DFT results

We ran DFT-PBE on the (001) facet of rock salt YS (Fm-3m) (film thickness 8.3 Å) and found that its electronic DOS in a window of about ±0.2 eV centered on the Fermi energy is 0.343 states/eV per atom.